{"formula": "Sn4TeS3", "sg": "R3", "xc": "r2SCAN+rVV10", "mass density [g cm⁻³]": 5.06, "formation energy with respect to competing phases [meV atom⁻¹]": 72, "atomization energy per atom [eV per atom]": 3.59}
{"formula": "Ta2Be17", "sg": "R-3m", "xc": "r²SCAN", "magnetization M [μ_B/atom]": 0.00}
{"formula": "PtHfO4", "sg": "Cmmm", "xc": "r²SCAN", "formation energy [eV per atom]": -2.16}
{"formula": "Ba4GeP4", "sg": "P-43n", "xc": "r2SCAN+rVV10", "mass density [g cm⁻³]": 4.41, "formation energy with respect to competing phases [meV atom⁻¹]": -5, "atomization energy per atom [eV per atom]": 4.17}
{"formula": "ordered Sn0.1Ge0.9", "sg": "I-4", "case": "(3 2 1) surface", "xc": "r2SCAN+rVV10", "surface energy per unit area [J/m²]": 1.24}
{"formula": "CaTa2O6", "sg": "Pbcn", "xc": "HSE06", "magnetization M [μ_B/atom]": 0.00}
{"formula": "La2BeSiO2", "sg": "P63/mmc", "xc": "r²SCAN", "rigidity modulus [GPa]": 61, "Young's modulus of elasticity [GPa]": 152}
{"formula": "Ba5Ga2", "sg": "Ibam", "case": "(100) surface", "xc": "r2SCAN+rVV10", "work function φ [eV]": 2.36}
{"formula": "ScNbGe", "sg": "P4/nmm", "xc": "r²SCAN", "atomic volume [Å³ per atom]": 19.0}
{"formula": "Pd2Sc2O7", "sg": "Fd-3m", "xc": "r²SCAN", "mass density [g cm⁻³]": 5.84, "formation energy with respect to competing phases [meV atom⁻¹]": -57, "atomization energy per atom [eV per atom]": 5.34}
{"formula": "La4ThSe4S4", "sg": "I-4", "xc": "r2SCAN+rVV10", "formation energy [eV per atom]": -2.35}
{"formula": "Mg2Al2O5", "sg": "Pmma", "xc": "HSE06", "calculated direct gap Eg^dir [eV]": 5.99, "mass density [g cm⁻³]": 3.61, "formation energy with respect to competing phases [meV atom⁻¹]": 39}